Ba2AgZn7 (P-4m2) by r2SCAN → elastic constant (C11) 72.3 GPa, elastic constant (C12) 24.4 GPa, elastic constant (C13) 44.0 GPa, elastic constant (C33) 40.4 GPa, elastic constant (C44) 19.0 GPa, elastic constant (C66) 2.1 GPa